DFT results

Compound; Symmetry; System; Method; Remark; Defect formation enthalpy ΔHf [eV]
ordered Cs0.5K0.5InI2; P2/m; point defect K_{In}^× (site 2 of 2), 32-site supercell, all Δμ = 0 relative to the elemental phases; HSE06; doubtful: it includes the strain energy of another functional's geometry; -2.27
TiNbW4N6; Pmm2; point defect Vac_{W}^× (site 1 of 2), 48-site supercell, all Δμ = 0 relative to the elemental phases; PBEsol; -; -1.32